Relaxed structures from a DFT study of these cases:
- tricarbonyl(trimethylenemethane)ruthenium adsorbed on a full inhibitor layer of dichlorodimethylsilane (bound by SiMe2Cl2 → SiC2H6Cl* + Cl*; 1.7 per nm²) on bare TiN(100)
- the reaction Ru(tmm)(CO)3 → Ru(tmm)(CO)2* + CO* (Ru(tmm)(CO)3 = tricarbonyl(trimethylenemethane)ruthenium) at a full inhibitor layer of dichlorodimethylsilane (bound by SiMe2Cl2 → SiC2H6Cl* + Cl*; 1.7 per nm²) on bare TiN(100)
- tricarbonyl(trimethylenemethane)ruthenium adsorbed on a full inhibitor layer of dichlorodimethylsilane (bound by SiMe2Cl2 → SiC2H6Cl* + Cl*; 1.7 per nm²), less one molecule per cell, on bare TiN(100)
- the reaction Ru(tmm)(CO)3 → Ru(tmm)(CO)2* + CO* (Ru(tmm)(CO)3 = tricarbonyl(trimethylenemethane)ruthenium) at a full inhibitor layer of dichlorodimethylsilane (bound by SiMe2Cl2 → SiC2H6Cl* + Cl*; 1.7 per nm²), less one molecule per cell, on bare TiN(100)

They can include metastable forms and reference structures, such as a clean host or a free molecule. Learned potentials proposed many of the starting structures, and made any amorphous part.

A slab (C13Cl6H24N80O3RuSi3Ti80), relaxed in r2SCAN+rVV10 with the first 80 atoms held:
210
Lattice="13.3585 0 0 0 13.3585 0 0 0 27.5" pbc="T T F"
N 0 0 6
N 6.679 0 6
Ti 4.676 0.668 6
Ti 11.355 0.668 6
N 2.672 1.336 6
N 9.351 1.336 6
Ti 0.668 2.004 6
Ti 7.347 2.004 6
N 5.343 2.672 6
N 12.023 2.672 6
Ti 3.34 3.34 6
Ti 10.019 3.34 6
N 1.336 4.008 6
N 8.015 4.008 6
Ti 6.011 4.676 6
Ti 12.691 4.676 6
N 4.008 5.343 6
N 10.687 5.343 6
Ti 2.004 6.011 6
Ti 8.683 6.011 6
N 0 6.679 6
N 6.679 6.679 6
Ti 4.676 7.347 6
Ti 11.355 7.347 6
N 2.672 8.015 6
N 9.351 8.015 6
Ti 0.668 8.683 6
Ti 7.347 8.683 6
N 5.343 9.351 6
N 12.023 9.351 6
Ti 3.34 10.019 6
Ti 10.019 10.019 6
N 1.336 10.687 6
N 8.015 10.687 6
Ti 6.011 11.355 6
Ti 12.691 11.355 6
N 4.008 12.023 6
N 10.687 12.023 6
Ti 2.004 12.691 6
Ti 8.683 12.691 6
Ti 0 0 8.112
Ti 6.679 0 8.112
N 4.676 0.668 8.112
N 11.355 0.668 8.112
Ti 2.672 1.336 8.112
Ti 9.351 1.336 8.112
N 0.668 2.004 8.112
N 7.347 2.004 8.112
Ti 5.343 2.672 8.112
Ti 12.023 2.672 8.112
N 3.34 3.34 8.112
N 10.019 3.34 8.112
Ti 1.336 4.008 8.112
Ti 8.015 4.008 8.112
N 6.011 4.676 8.112
N 12.691 4.676 8.112
Ti 4.008 5.343 8.112
Ti 10.687 5.343 8.112
N 2.004 6.011 8.112
N 8.683 6.011 8.112
Ti 0 6.679 8.112
Ti 6.679 6.679 8.112
N 4.676 7.347 8.112
N 11.355 7.347 8.112
Ti 2.672 8.015 8.112
Ti 9.351 8.015 8.112
N 0.668 8.683 8.112
N 7.347 8.683 8.112
Ti 5.343 9.351 8.112
Ti 12.023 9.351 8.112
N 3.34 10.019 8.112
N 10.019 10.019 8.112
Ti 1.336 10.687 8.112
Ti 8.015 10.687 8.112
N 6.011 11.355 8.112
N 12.691 11.355 8.112
Ti 4.008 12.023 8.112
Ti 10.687 12.023 8.112
N 2.004 12.691 8.112
N 8.683 12.691 8.112
N 0.001 0.002 10.236
Ti 4.672 0.657 10.219
Ti 11.349 0.682 10.213
N 2.668 1.343 10.238
N 9.346 1.331 10.241
Ti 0.65 2.016 10.215
Ti 7.345 2.013 10.24
N 5.337 2.671 10.234
Ti 10.027 3.329 10.213
Ti 3.346 3.351 10.182
N 1.343 4.003 10.242
N 8.02 4.015 10.233
Ti 6.008 4.67 10.227
Ti 12.7 4.67 10.229
N 4.01 5.34 10.241
N 10.688 5.342 10.236
Ti 2.007 6.009 10.242
Ti 8.686 6.018 10.206
N 6.679 6.683 10.236
N 13.354 6.677 10.241
Ti 4.655 7.336 10.239
Ti 11.344 7.359 10.22
N 2.667 8.022 10.233
Ti 0.673 8.668 10.182
Ti 7.379 8.687 10.216
N 5.349 9.348 10.236
N 12.032 9.346 10.244
Ti 3.337 10.034 10.209
Ti 10.017 10.009 10.237
N 1.328 10.683 10.241
N 8.014 10.692 10.242
Ti 5.996 11.362 10.212
Ti 12.669 11.353 10.238
N 10.682 12.026 10.245
Ti 2.024 12.684 10.208
Ti 8.696 12.681 10.182
N 6.689 13.355 10.237
N 12.02 2.673 10.257
N 9.353 8.011 10.261
N 4.008 12.021 10.255
Ti 6.587 0.009 12.219
Ti 13.336 0.031 12.223
Ti 2.651 1.231 12.222
Ti 9.368 1.426 12.235
Ti 5.433 2.657 12.235
Ti 1.262 4.014 12.237
Ti 10.685 5.328 12.229
Ti 6.688 6.7 12.228
Ti 2.748 8.003 12.238
Ti 5.327 9.361 12.221
Ti 11.941 9.36 12.24
Ti 7.998 10.588 12.247
Ti 1.352 10.79 12.23
N 4.677 0.677 12.336
N 11.344 0.667 12.32
N 10.001 3.346 12.317
Ti 8.002 4.033 12.273
Ti 4.043 5.433 12.288
N 8.684 6.006 12.312
Ti 13.333 6.594 12.278
N 11.365 7.34 12.32
N 3.331 10.013 12.331
N 6.025 11.347 12.332
Ti 10.795 12.011 12.289
N 1.985 12.697 12.345
N 0.681 1.998 12.353
N 7.349 1.995 12.377
Ti 12.028 2.669 12.421
N 6.015 4.68 12.353
N 12.691 4.671 12.353
N 2.007 6.008 12.357
N 4.687 7.365 12.388
Ti 9.368 7.975 12.431
N 7.34 8.684 12.352
N 10.02 10.022 12.35
N 12.707 11.355 12.38
Ti 4.028 11.997 12.414
N 3.336 3.316 12.741
N 0.669 8.698 12.75
N 8.661 12.702 12.739
Si 3.503 3.342 14.459
O 8.057 4.103 14.529
Si 0.76 8.534 14.469
Si 8.72 12.572 14.462
H 5.915 2.603 14.606
H 3.235 7.945 14.617
H 7.945 10.177 14.712
Cl 11.842 2.69 14.82
Cl 9.428 7.923 14.814
Cl 3.986 12.06 14.829
Cl 0.015 6.589 14.946
Cl 10.737 12.095 14.948
H 4.778 1.293 15.037
Cl 4.027 5.349 14.989
H 9.146 1.585 15.073
C 4.959 2.37 15.094
H 1.1 3.563 15.129
C 2.497 8.573 15.133
H 2.88 9.598 15.145
C 7.724 11.164 15.148
H 6.65 11.359 15.085
H 11.951 9.526 15.155
H 7.425 1.173 15.269
H 1.676 1.914 15.288
H 13.273 10.709 15.281
C 8.444 0.801 15.382
C 1.969 2.961 15.413
C 13.005 9.659 15.423
C 8.133 4.369 15.653
H 5.101 2.642 16.144
H 2.475 8.194 16.16
H 7.992 11.047 16.203
H 8.627 0.624 16.446
H 10.939 5.094 16.384
H 2.153 3.135 16.477
H 13.09 9.426 16.488
H 10.36 2.861 17.189
O 6.947 7.576 17.231
C 10.451 5.517 17.254
C 7.468 6.563 17.303
H 10.564 6.583 17.4
Ru 8.319 4.842 17.46
C 9.864 3.317 18.039
C 6.799 3.917 18.166
C 10.186 4.67 18.372
O 5.904 3.341 18.59
H 9.537 2.652 18.829
C 9.376 5.249 19.4
H 9.486 6.304 19.618
H 9.045 4.623 20.219

A slab (C13Cl6H24N80O3RuSi3Ti80), relaxed in r2SCAN+rVV10 with the first 80 atoms held:
210
Lattice="13.3585 0 0 0 13.3585 0 0 0 27.5" pbc="T T F"
N 0 0 6
N 6.679 0 6
Ti 4.676 0.668 6
Ti 11.355 0.668 6
N 2.672 1.336 6
N 9.351 1.336 6
Ti 0.668 2.004 6
Ti 7.347 2.004 6
N 5.343 2.672 6
N 12.023 2.672 6
Ti 3.34 3.34 6
Ti 10.019 3.34 6
N 1.336 4.008 6
N 8.015 4.008 6
Ti 6.011 4.676 6
Ti 12.691 4.676 6
N 4.008 5.343 6
N 10.687 5.343 6
Ti 2.004 6.011 6
Ti 8.683 6.011 6
N 0 6.679 6
N 6.679 6.679 6
Ti 4.676 7.347 6
Ti 11.355 7.347 6
N 2.672 8.015 6
N 9.351 8.015 6
Ti 0.668 8.683 6
Ti 7.347 8.683 6
N 5.343 9.351 6
N 12.023 9.351 6
Ti 3.34 10.019 6
Ti 10.019 10.019 6
N 1.336 10.687 6
N 8.015 10.687 6
Ti 6.011 11.355 6
Ti 12.691 11.355 6
N 4.008 12.023 6
N 10.687 12.023 6
Ti 2.004 12.691 6
Ti 8.683 12.691 6
Ti 0 0 8.112
Ti 6.679 0 8.112
N 4.676 0.668 8.112
N 11.355 0.668 8.112
Ti 2.672 1.336 8.112
Ti 9.351 1.336 8.112
N 0.668 2.004 8.112
N 7.347 2.004 8.112
Ti 5.343 2.672 8.112
Ti 12.023 2.672 8.112
N 3.34 3.34 8.112
N 10.019 3.34 8.112
Ti 1.336 4.008 8.112
Ti 8.015 4.008 8.112
N 6.011 4.676 8.112
N 12.691 4.676 8.112
Ti 4.008 5.343 8.112
Ti 10.687 5.343 8.112
N 2.004 6.011 8.112
N 8.683 6.011 8.112
Ti 0 6.679 8.112
Ti 6.679 6.679 8.112
N 4.676 7.347 8.112
N 11.355 7.347 8.112
Ti 2.672 8.015 8.112
Ti 9.351 8.015 8.112
N 0.668 8.683 8.112
N 7.347 8.683 8.112
Ti 5.343 9.351 8.112
Ti 12.023 9.351 8.112
N 3.34 10.019 8.112
N 10.019 10.019 8.112
Ti 1.336 10.687 8.112
Ti 8.015 10.687 8.112
N 6.011 11.355 8.112
N 12.691 11.355 8.112
Ti 4.008 12.023 8.112
Ti 10.687 12.023 8.112
N 2.004 12.691 8.112
N 8.683 12.691 8.112
N 0.001 0.002 10.236
Ti 4.673 0.658 10.219
Ti 11.348 0.682 10.213
N 2.668 1.343 10.238
N 9.346 1.331 10.241
Ti 0.65 2.015 10.215
Ti 7.344 2.013 10.24
N 5.337 2.671 10.234
Ti 10.026 3.329 10.213
Ti 3.347 3.351 10.184
N 1.343 4.003 10.242
N 8.019 4.015 10.232
Ti 6.008 4.67 10.226
Ti 12.7 4.671 10.23
N 4.01 5.34 10.241
N 10.689 5.342 10.235
Ti 2.007 6.009 10.241
Ti 8.687 6.018 10.206
N 6.679 6.683 10.236
N 13.354 6.677 10.241
Ti 4.654 7.335 10.239
Ti 11.344 7.359 10.22
N 2.667 8.022 10.233
Ti 0.673 8.668 10.185
Ti 7.379 8.688 10.216
N 5.349 9.347 10.235
N 12.032 9.346 10.244
Ti 3.336 10.034 10.209
Ti 10.016 10.009 10.237
N 1.328 10.683 10.241
N 8.014 10.692 10.241
Ti 5.997 11.362 10.212
Ti 12.669 11.353 10.237
N 10.682 12.026 10.245
Ti 2.024 12.684 10.208
Ti 8.696 12.681 10.185
N 6.689 13.355 10.237
N 12.019 2.673 10.257
N 9.353 8.011 10.261
N 4.008 12.021 10.255
Ti 6.587 0.009 12.219
Ti 13.336 0.031 12.223
Ti 2.651 1.231 12.223
Ti 9.367 1.426 12.236
Ti 5.432 2.657 12.235
Ti 1.262 4.014 12.237
Ti 10.685 5.327 12.229
Ti 6.687 6.7 12.227
Ti 2.748 8.003 12.237
Ti 5.327 9.361 12.221
Ti 11.941 9.36 12.24
Ti 7.999 10.587 12.247
Ti 1.353 10.789 12.23
N 4.677 0.677 12.337
N 11.344 0.667 12.32
N 10.001 3.346 12.317
Ti 8.002 4.034 12.271
Ti 4.043 5.433 12.288
N 8.684 6.006 12.311
Ti 13.333 6.594 12.279
N 11.365 7.34 12.321
N 3.331 10.013 12.331
N 6.024 11.347 12.331
Ti 10.794 12.011 12.289
N 1.986 12.696 12.345
N 0.681 1.998 12.354
N 7.349 1.996 12.376
Ti 12.028 2.669 12.421
N 6.014 4.68 12.351
N 12.69 4.671 12.353
N 2.007 6.008 12.357
N 4.687 7.365 12.388
Ti 9.368 7.974 12.431
N 7.34 8.683 12.352
N 10.02 10.022 12.351
N 12.706 11.355 12.379
Ti 4.028 11.996 12.414
N 3.336 3.316 12.742
N 0.669 8.698 12.75
N 8.66 12.702 12.739
Si 3.503 3.341 14.46
O 8.049 4.113 14.527
Si 0.759 8.534 14.469
Si 8.718 12.57 14.462
H 5.913 2.596 14.604
H 3.23 7.941 14.618
H 7.946 10.173 14.711
Cl 11.841 2.689 14.821
Cl 9.426 7.917 14.814
Cl 3.99 12.055 14.829
Cl 0.014 6.587 14.944
Cl 10.736 12.097 14.949
H 4.775 1.291 15.046
Cl 4.033 5.346 14.991
H 9.138 1.584 15.075
C 4.958 2.368 15.096
H 1.097 3.559 15.127
C 2.495 8.571 15.136
H 2.881 9.595 15.149
C 7.725 11.159 15.147
H 6.65 11.354 15.085
H 11.946 9.519 15.153
H 7.418 1.168 15.27
H 1.679 1.913 15.29
H 13.264 10.707 15.279
C 8.438 0.798 15.383
C 1.968 2.961 15.414
C 13 9.656 15.421
C 8.117 4.396 15.647
H 5.103 2.647 16.144
H 2.471 8.191 16.161
H 7.993 11.044 16.202
H 8.62 0.619 16.447
H 10.93 5.095 16.386
H 2.15 3.137 16.478
H 13.084 9.423 16.487
H 10.319 2.859 17.157
C 10.446 5.511 17.262
C 7.48 6.598 17.324
O 6.986 7.626 17.285
H 10.575 6.574 17.425
Ru 8.306 4.86 17.456
C 9.828 3.309 18.012
C 6.765 3.959 18.146
C 10.169 4.652 18.367
O 5.855 3.397 18.558
H 9.49 2.636 18.792
C 9.365 5.227 19.401
H 9.489 6.277 19.635
H 9.024 4.594 20.212

A slab (C13Cl6H24N80O3RuSi3Ti80), relaxed in r2SCAN+rVV10 with the first 80 atoms held:
210
Lattice="13.3585 0 0 0 13.3585 0 0 0 27.5" pbc="T T F"
N 0 0 6
N 6.679 0 6
Ti 4.676 0.668 6
Ti 11.355 0.668 6
N 2.672 1.336 6
N 9.351 1.336 6
Ti 0.668 2.004 6
Ti 7.347 2.004 6
N 5.343 2.672 6
N 12.023 2.672 6
Ti 3.34 3.34 6
Ti 10.019 3.34 6
N 1.336 4.008 6
N 8.015 4.008 6
Ti 6.011 4.676 6
Ti 12.691 4.676 6
N 4.008 5.343 6
N 10.687 5.343 6
Ti 2.004 6.011 6
Ti 8.683 6.011 6
N 0 6.679 6
N 6.679 6.679 6
Ti 4.676 7.347 6
Ti 11.355 7.347 6
N 2.672 8.015 6
N 9.351 8.015 6
Ti 0.668 8.683 6
Ti 7.347 8.683 6
N 5.343 9.351 6
N 12.023 9.351 6
Ti 3.34 10.019 6
Ti 10.019 10.019 6
N 1.336 10.687 6
N 8.015 10.687 6
Ti 6.011 11.355 6
Ti 12.691 11.355 6
N 4.008 12.023 6
N 10.687 12.023 6
Ti 2.004 12.691 6
Ti 8.683 12.691 6
Ti 0 0 8.112
Ti 6.679 0 8.112
N 4.676 0.668 8.112
N 11.355 0.668 8.112
Ti 2.672 1.336 8.112
Ti 9.351 1.336 8.112
N 0.668 2.004 8.112
N 7.347 2.004 8.112
Ti 5.343 2.672 8.112
Ti 12.023 2.672 8.112
N 3.34 3.34 8.112
N 10.019 3.34 8.112
Ti 1.336 4.008 8.112
Ti 8.015 4.008 8.112
N 6.011 4.676 8.112
N 12.691 4.676 8.112
Ti 4.008 5.343 8.112
Ti 10.687 5.343 8.112
N 2.004 6.011 8.112
N 8.683 6.011 8.112
Ti 0 6.679 8.112
Ti 6.679 6.679 8.112
N 4.676 7.347 8.112
N 11.355 7.347 8.112
Ti 2.672 8.015 8.112
Ti 9.351 8.015 8.112
N 0.668 8.683 8.112
N 7.347 8.683 8.112
Ti 5.343 9.351 8.112
Ti 12.023 9.351 8.112
N 3.34 10.019 8.112
N 10.019 10.019 8.112
Ti 1.336 10.687 8.112
Ti 8.015 10.687 8.112
N 6.011 11.355 8.112
N 12.691 11.355 8.112
Ti 4.008 12.023 8.112
Ti 10.687 12.023 8.112
N 2.004 12.691 8.112
N 8.683 12.691 8.112
N 0.001 0 10.234
Ti 4.674 0.656 10.215
Ti 11.344 0.679 10.207
N 2.669 1.342 10.234
N 9.347 1.335 10.24
Ti 0.648 2.014 10.205
Ti 7.343 2.008 10.237
N 5.342 2.677 10.236
Ti 3.352 3.348 10.193
Ti 10.039 3.329 10.218
N 1.344 4.003 10.241
N 8.021 4.017 10.244
Ti 6.009 4.697 10.241
Ti 12.699 4.671 10.232
N 4.007 5.341 10.248
N 10.683 5.342 10.238
Ti 2.004 6.012 10.237
Ti 8.67 6.032 10.226
N 6.679 6.681 10.217
N 13.355 6.676 10.242
Ti 11.349 7.349 10.226
N 2.671 8.021 10.235
Ti 0.666 8.668 10.182
Ti 7.362 8.665 10.232
N 5.347 9.35 10.237
N 12.029 9.344 10.245
Ti 3.336 10.033 10.207
Ti 10.018 10.008 10.232
N 1.328 10.681 10.24
N 8.013 10.688 10.243
Ti 5.996 11.366 10.211
Ti 12.669 11.353 10.235
N 10.681 12.024 10.242
Ti 2.025 12.683 10.206
Ti 8.698 12.689 10.182
N 6.69 13.356 10.235
N 12.021 2.67 10.256
Ti 4.678 7.329 10.251
N 9.353 8.012 10.263
N 4.007 12.021 10.254
Ti 6.588 0.005 12.216
Ti 13.334 0.027 12.222
Ti 2.65 1.229 12.217
Ti 9.366 1.429 12.241
Ti 5.444 2.662 12.242
Ti 1.265 4.011 12.231
Ti 8.012 4.039 12.242
Ti 10.689 5.319 12.242
Ti 2.741 8.008 12.237
Ti 5.322 9.377 12.222
Ti 11.945 9.362 12.242
Ti 8.001 10.603 12.239
Ti 1.35 10.789 12.228
N 4.679 0.678 12.331
N 11.34 0.655 12.29
N 0.693 1.994 12.317
Ti 4.026 5.421 12.294
N 2.003 6.007 12.344
N 8.696 6.005 12.342
Ti 13.331 6.592 12.286
Ti 6.672 6.715 12.327
N 11.363 7.339 12.332
N 7.348 8.714 12.338
N 3.328 10.018 12.327
N 10.021 10.026 12.339
N 6.023 11.353 12.334
Ti 10.791 12.004 12.288
N 1.983 12.697 12.341
N 7.354 2.003 12.374
Ti 12.042 2.653 12.428
N 10.005 3.342 12.353
N 6.015 4.668 12.368
N 12.693 4.66 12.368
N 4.655 7.371 12.368
Ti 9.373 7.98 12.383
N 12.705 11.354 12.376
Ti 4.024 12 12.417
N 3.333 3.306 12.72
N 0.67 8.701 12.745
N 8.662 12.703 12.727
Si 3.549 3.259 14.437
H 6.061 2.76 14.537
H 8.141 5.14 14.539
C 6.388 7.221 14.453
Si 0.782 8.543 14.47
Si 8.76 12.686 14.46
H 10.597 5.149 14.611
H 3.265 7.949 14.581
Cl 12.084 2.336 14.774
Cl 3.957 12.089 14.818
H 9.372 1.738 14.852
Cl 0.04 6.603 14.934
Cl 9.446 8.221 14.855
H 7.818 10.407 14.867
Cl 10.736 12.057 14.926
H 5.037 1.356 14.992
C 5.126 2.445 15.02
Cl 3.818 5.285 15.015
C 2.53 8.57 15.109
H 2.917 9.593 15.136
H 7.657 1.424 15.211
H 2.023 1.509 15.228
H 1.17 3.047 15.189
H 11.994 9.557 15.176
H 6.598 11.675 15.153
C 8.662 1.002 15.255
H 13.332 10.724 15.305
C 7.659 11.424 15.252
C 2.136 2.585 15.407
O 6.021 7.749 15.39
C 13.051 9.676 15.437
C 8.122 4.91 15.601
C 10.544 4.995 15.688
H 7.162 4.662 16.038
H 5.248 2.75 16.064
H 2.515 8.176 16.13
C 9.326 4.501 16.24
H 11.484 4.734 16.15
H 8.942 0.892 16.307
H 7.902 11.362 16.317
H 2.342 2.714 16.474
H 13.136 9.427 16.499
Ru 9.315 6.514 16.71
C 9.292 4.571 17.68
C 7.946 7.338 17.721
C 10.732 7.285 17.655
H 8.364 4.332 18.187
H 10.196 4.337 18.228
O 11.641 7.699 18.231
O 7.115 7.759 18.397

A slab (C13Cl6H24N80O3RuSi3Ti80), relaxed in r2SCAN+rVV10 with the first 80 atoms held:
210
Lattice="13.3585 0 0 0 13.3585 0 0 0 27.5" pbc="T T F"
N 0 0 6
N 6.679 0 6
Ti 4.676 0.668 6
Ti 11.355 0.668 6
N 2.672 1.336 6
N 9.351 1.336 6
Ti 0.668 2.004 6
Ti 7.347 2.004 6
N 5.343 2.672 6
N 12.023 2.672 6
Ti 3.34 3.34 6
Ti 10.019 3.34 6
N 1.336 4.008 6
N 8.015 4.008 6
Ti 6.011 4.676 6
Ti 12.691 4.676 6
N 4.008 5.343 6
N 10.687 5.343 6
Ti 2.004 6.011 6
Ti 8.683 6.011 6
N 0 6.679 6
N 6.679 6.679 6
Ti 4.676 7.347 6
Ti 11.355 7.347 6
N 2.672 8.015 6
N 9.351 8.015 6
Ti 0.668 8.683 6
Ti 7.347 8.683 6
N 5.343 9.351 6
N 12.023 9.351 6
Ti 3.34 10.019 6
Ti 10.019 10.019 6
N 1.336 10.687 6
N 8.015 10.687 6
Ti 6.011 11.355 6
Ti 12.691 11.355 6
N 4.008 12.023 6
N 10.687 12.023 6
Ti 2.004 12.691 6
Ti 8.683 12.691 6
Ti 0 0 8.112
Ti 6.679 0 8.112
N 4.676 0.668 8.112
N 11.355 0.668 8.112
Ti 2.672 1.336 8.112
Ti 9.351 1.336 8.112
N 0.668 2.004 8.112
N 7.347 2.004 8.112
Ti 5.343 2.672 8.112
Ti 12.023 2.672 8.112
N 3.34 3.34 8.112
N 10.019 3.34 8.112
Ti 1.336 4.008 8.112
Ti 8.015 4.008 8.112
N 6.011 4.676 8.112
N 12.691 4.676 8.112
Ti 4.008 5.343 8.112
Ti 10.687 5.343 8.112
N 2.004 6.011 8.112
N 8.683 6.011 8.112
Ti 0 6.679 8.112
Ti 6.679 6.679 8.112
N 4.676 7.347 8.112
N 11.355 7.347 8.112
Ti 2.672 8.015 8.112
Ti 9.351 8.015 8.112
N 0.668 8.683 8.112
N 7.347 8.683 8.112
Ti 5.343 9.351 8.112
Ti 12.023 9.351 8.112
N 3.34 10.019 8.112
N 10.019 10.019 8.112
Ti 1.336 10.687 8.112
Ti 8.015 10.687 8.112
N 6.011 11.355 8.112
N 12.691 11.355 8.112
Ti 4.008 12.023 8.112
Ti 10.687 12.023 8.112
N 2.004 12.691 8.112
N 8.683 12.691 8.112
N 0.001 0 10.234
Ti 4.674 0.657 10.214
Ti 11.343 0.677 10.207
N 2.669 1.343 10.233
N 9.347 1.336 10.241
Ti 0.649 2.014 10.204
Ti 7.345 2.011 10.239
N 5.343 2.678 10.236
Ti 3.353 3.348 10.192
Ti 10.039 3.338 10.224
N 1.342 4.003 10.241
N 8.021 4.016 10.245
Ti 6.012 4.698 10.242
Ti 12.692 4.673 10.238
N 4.008 5.342 10.247
N 10.684 5.341 10.234
Ti 2.003 6.011 10.234
Ti 8.678 6.026 10.231
N 6.681 6.681 10.216
N 13.354 6.675 10.245
Ti 4.676 7.329 10.249
Ti 11.346 7.339 10.24
N 2.669 8.022 10.232
Ti 0.664 8.668 10.181
Ti 7.362 8.665 10.23
N 12.029 9.341 10.247
N 5.347 9.351 10.235
Ti 3.336 10.034 10.205
Ti 10.021 10.009 10.233
N 1.327 10.681 10.239
N 8.013 10.688 10.243
Ti 5.995 11.368 10.208
Ti 12.67 11.353 10.234
N 10.681 12.024 10.241
Ti 2.025 12.684 10.206
Ti 8.697 12.687 10.18
N 6.69 13.357 10.234
N 12.021 2.669 10.258
N 9.353 8.011 10.265
N 4.007 12.022 10.253
Ti 6.588 0.005 12.215
Ti 13.334 0.025 12.223
Ti 2.65 1.229 12.216
Ti 9.365 1.428 12.241
Ti 5.443 2.661 12.242
Ti 1.266 4.011 12.23
Ti 2.745 8.01 12.232
Ti 5.323 9.381 12.219
Ti 11.947 9.362 12.245
Ti 7.999 10.605 12.236
Ti 1.35 10.791 12.225
N 4.679 0.679 12.329
N 11.339 0.652 12.29
N 0.695 1.993 12.315
N 10.006 3.331 12.35
Ti 8.008 4.041 12.256
Ti 10.694 5.296 12.278
Ti 4.026 5.421 12.292
N 2.005 6.008 12.338
N 8.69 6.011 12.322
Ti 13.334 6.593 12.29
Ti 6.659 6.728 12.322
N 11.365 7.343 12.348
N 7.346 8.717 12.337
N 3.328 10.021 12.325
N 10.02 10.023 12.344
N 6.022 11.354 12.334
Ti 10.792 12.001 12.287
N 1.983 12.697 12.34
N 7.353 2.002 12.376
Ti 12.046 2.644 12.427
N 6.013 4.671 12.366
N 12.7 4.655 12.375
N 4.653 7.374 12.368
Ti 9.367 7.99 12.375
N 12.706 11.353 12.377
Ti 4.024 12.002 12.414
N 3.333 3.307 12.718
N 0.677 8.705 12.744
N 8.66 12.699 12.725
H 10.353 5.881 14.229
Si 3.553 3.255 14.434
H 7.947 5.283 14.366
H 6.069 2.751 14.524
C 6.383 7.199 14.463
Si 0.808 8.565 14.468
Si 8.758 12.689 14.456
H 3.289 7.992 14.59
H 9.415 1.728 14.83
Cl 12.115 2.283 14.786
Cl 3.954 12.104 14.818
Cl 0.14 6.606 14.945
Cl 9.337 8.227 14.909
H 7.776 10.433 14.892
Cl 10.725 12.036 14.927
H 5.04 1.357 14.996
C 5.134 2.446 15.014
C 10.569 5.155 15.015
Cl 3.807 5.282 15.016
C 2.555 8.624 15.107
H 2.941 9.647 15.115
C 8.69 1.011 15.24
H 2.055 1.484 15.224
H 7.694 1.453 15.195
H 1.179 3.009 15.194
H 11.589 4.887 15.226
H 11.991 9.522 15.17
H 6.578 11.725 15.155
C 8.17 4.813 15.316
H 13.298 10.721 15.307
C 7.634 11.458 15.262
C 2.152 2.562 15.407
O 6.042 7.668 15.44
C 13.044 9.665 15.436
C 9.5 4.429 15.622
H 7.345 4.395 15.878
H 5.258 2.76 16.056
H 2.536 8.248 16.135
H 8.975 0.903 16.291
H 7.873 11.411 16.329
H 2.362 2.689 16.473
H 13.133 9.415 16.497
Ru 9.454 6.276 16.552
C 9.737 4.166 17.022
H 10.743 3.913 17.332
C 10.9 6.977 17.503
H 8.939 3.712 17.599
C 8.163 6.766 17.836
O 11.821 7.351 18.085
O 7.362 6.979 18.633
